Within MS2, rock-salt PbTe in Fm-3m is found to have a K0 of 44 GPa. Measurements on PbTe (Fm-3m) find a bulk modulus of 41 GPa (cubic, 293 K, polycrystal average from single-crystal data).

In3GaSb4 in P-43m was studied in PET-OMAD-S (machine-learned potential), where its K0 equals 42 GPa.